Calculated properties

[rev-vdW-DF2] the reaction Rh(CH2CHCH2)3* + O* → Rh(CH2CHCH2)2(CH2CHCH)* + OH* on Rh(111) precovered with 5.1 O per nm², 1.57 nm² cell (remark: this method missed its lab check on clean surfaces' barriers): activation barrier from the separately adsorbed reactants = 0.69 eV
[RPBE//rev-vdW-DF2] reaction HI* + O* → OH* + I* on Mo(111): activation barrier from the separately adsorbed reactants = 0.03 eV
[RPBE//rev-vdW-DF2] reaction Ru(EtCp)(dmpd)* + O* → Ru(CH3C(CH)CHC(CH2)CH3)(EtCp)* + OH* on Ru(10-15), dmpd: 2,4-dimethylpentadienyl (remark: a lower minimum lies just before the saddle): activation barrier from the separately adsorbed reactants = 0.82 eV